Calculations on the SiHCl3* → SiCl3* + H* step on Si-terminated t-MoSi2(112) at a N(CH3)2 precoverage of 4.0 nm⁻² (in-plane cell area 1.24 nm²) with harmonic transition-state theory on r2SCAN+rVV10//rev-vdW-DF2 (remark: the same calculation in rev-vdW-DF2 missed its lab check on clean surfaces' barriers; the barrier may be too low, as DFT didn't follow the whole path; may be too fast, as any rise to the separated fragments isn't counted) yield a lg(k_fwd/s⁻¹) at 200 °C of 1.1, a lg(k_fwd/s⁻¹) at 300 °C of 3.1, a lg(k_fwd/s⁻¹) at 400 °C of 4.5 and a log10 of the reactive sticking probability at 300 °C, assuming no blocking by the layer of -10.3. Calculations on an O atom (bonded to 4 In; 2.69 Å from the defect) at an O vacancy holding one H (charge -1; as H on metal; the missing O was bonded to 4 In; nearest metals In at 2.0 Å, In at 2.4 Å, Zn at 2.6 Å, In at 2.8 Å and In at 2.8 Å) in a-In–Ga–Zn–O with cation ratio In:Ga:Zn = 10:1:1 with DFT (r2SCAN) (remark: such values missed their lab check; a learned potential made the glass; it may ionize in a larger cell; metals trap two of the electrons, and in HSE06 such forms are almost never as stable as charge +1; includes a lasting rearrangement of the glass; the sign means little, as η is near 1) yield a ¹⁷O quadrupole coupling constant (C_Q) of -1.90 MHz and an asymmetry parameter of the nuclear quadrupole interaction of 0.94. With PBEsol ΔSCF on r2SCAN+rVV10 geometries, we obtain for a C atom (in CH4Al; bonded to 3 H and Al) of reacted AlHMe2 (split into CH4AlCl (with Cl from the slab, on Cl) and CH3 (on Si)) on Si(100)-(2×1), with one Cl on each dimer atom (coverage 0.85 per nm²) (remark: not checked against measurements; other products may be lower) a core-level C 1s binding-energy shift (relative to C bonded to 3 H and Al in gaseous AlHMe2) of -1.27 eV. With r2SCAN ΔSCF, we obtain for an Al atom (bonded to 7 Ti at 2.72 to 2.90 Å, 1 Al at 2.74 Å and 1 Hf at 3.35 Å; bonded to the added Al; in the electrode's outer plane) at Al on Ti's site (in the electrode's outer plane) in a stack of Ti3AlC(001)/monoclinic HfO2(001)/Ti3AlC(001) (remark: atoms' shifts narrowly missed their lab check; one small model of the interface; the stack's own moments are left out; the frozen core made Al's shifts 12% off in test molecules) an Al 2p core-level shift (CLS) referenced to the mean binding energy within the electrode in the absence of the defect of -0.32 eV. Calculations on the aqueous cleavage of the Si-N bond of Si(NH2)F2-N(SiH3)2 (a cluster model of silicon nitride) by OH⁻ with N(CH3)4⁺ (3 further explicit waters, etchant at 1 mol/L, its parts already together, associative path) with ωB97M-V/SMD//B3LYP-D4 (remark: this method missed its lab check) yield a ΔG_RC relative to isolated reactants (T = 25 °C) of 24.9 kJ mol⁻¹, a G_rel of the Si–O bond-forming, H-transfer transition state TS1 (25 °C, zero at separated reactants) of 39.0 kJ mol⁻¹, a G(first intermediate, adduct) − G(separated reactants) at 25 °C of -57.4 kJ mol⁻¹, a G(TS2) − G(separated reactants) at 25 °C (TS2: Si–O formation + 2 H transfers) of 7.7 kJ mol⁻¹, a Gibbs free energy of the second intermediate (adduct) relative to the separated reactants at 25 °C of -58.6 kJ mol⁻¹ and an Int3 adduct free energy vs. free reactants (25 °C) of -5.0 kJ mol⁻¹. Calculations on the reaction (O)2BCl* + H2O → (O)2B(OH)* + HCl (co-reactant's ligand exchange; following O-H* + BCl3 → O-BCl2* + HCl and then O-H* + O-BCl2* → (O)2BCl* + HCl; the grafted B is bonded to two O of the surface) on OH-terminated amorphous SiO2 (4.1 OH nm⁻²) (in-plane supercell area of 1.45 nm²) with r2SCAN+rVV10 (remark: this method missed its lab check on barriers; one patch of a glass that a learned potential made) yield an activation energy E_a measured from the adsorbed state of 0.39 eV, a ΔE‡ relative to separated reactants of -0.14 eV, an activation barrier for the reverse reaction, starting from the adsorbed products of 0.65 eV and an overall energy barrier including desorption (largest rise from any state to a subsequent one) of 0.39 eV. With DFT (PBEsol), we obtain for Hf at the Mo(110)/α-quartz SiO2(0001) coincidence interface with O-terminated SiO2 (one solute atom per 1.19 nm², with SiO2 strained -0.9% and -4.3% to fit a 17:6 surface-cell match at 4.7° rotation) (remark: not checked against measurements; an idealized interface, with no sites tried inside the SiO2; the partner has distorted) an E_seg at the most favorable segregation site, relative to a substitutional site in bulk Mo (negative if bound) of -1.54 eV. With rev-vdW-DF2, we obtain for the reaction Al(C2H5)3(g) + 1/3 [CuI]3(g) → Cu(s) + Al(C2H5)2I(g) + 1/2 C2H4(g) + 1/2 C2H6(g) (remark: this method missed its lab check, putting depositions too far uphill) a Δ_rG at 200 °C, p_i = 1 bar for every gas of -1.29 eV, a Δ_rG at 300 °C, p_i = 1 bar for every gas of -1.36 eV and a Δ_rG at 400 °C, p_i = 1 bar for every gas of -1.42 eV. Calculations on C on O's site next to Ti on Hf's site in HfZrO4 (Pc) (an ordered alloy, in its lowest form at each charge) with hybrid DFT (HSE06) (remark: its two charges lie on unlike sites or axes; not checked against measurements) yield a (+2/-2) charge transition level above the VBM at -1.5% hydrostatic volume change of 3.343 eV, a (+2/-2) charge transition level above the VBM at +1.5% hydrostatic volume change of 3.301 eV, a CTL (+2/-2) referenced to the valence band edge, -2% in-plane biaxial strain on (001) of 3.337 eV, a CTL (+2/-2) referenced to the valence band edge, +2% in-plane biaxial strain on (001) of 3.297 eV, an ε(+2/-2) − E_VBM under [100] uniaxial stress at -1% strain of 3.317 eV and an ε(+2/-2) − E_VBM under [100] uniaxial stress at +1% strain of 3.321 eV. Calculations on a substrate-free film of 5 cation planes cleaved parallel to (111) from a rhombohedral HfO2 crystal (R3) (orientation indexed to a 5.1 × 5.1 × 5.1 Å cell, 1 HF taken up at each surface in every 44 Å² lateral cell, face naming from the as-cut polarization) with r2SCAN+rVV10 (remark: not checked against measurements; the film left that phase as it relaxed, and what it became depends on the search; sensitive to the arrangement of H) yield a vacuum level of the positively polarized surface relative to the negatively polarized surface of 0.00 eV. With r2SCAN with a full core hole, we obtain for an O atom (neighbours Ga at 1.82 Å (which has 4 O), Ga at 1.88 Å (4 O), Zn at 1.96 Å (3 O); 2.97 Å from the defect) at an O vacancy (charge 0; the missing O was bonded to 1 In and 2 Zn; nearest metals Zn at 1.8 Å, In at 1.8 Å, Zn at 1.8 Å, In at 3.4 Å and In at 3.4 Å) in a-In–Ga–Zn–O with cation ratio In:Ga:Zn = 1:3:2 (broadened by 1 eV, energy scale aligned to the experimental peak of ZnO) (remark: such values missed their lab check; a learned potential made the glass) an oxygen K-edge XAS onset (0.25 Mb cross-section threshold) of 532.56 eV, a center of gravity of the O K-edge absorption from 528 to 548 eV of 538.71 eV, a position of the 1st of 2 absorption peaks at the O K edge of 534.0 eV and an O K-edge XAS peak position (peak 2 of 2) of 537.0 eV. Calculations on Ir(EtCp)(CO)2 adsorbed on Ir(111) precovered with 5.6 CO per nm² (in-plane cell area 1.61 nm²) with rev-vdW-DF2 yield a net Bader charge of the adsorbate of 0.10 e, a change in surface work function after adsorption of -0.83 eV and a top harmonic vibrational frequency of the adsorbed species of 3171 cm^-1.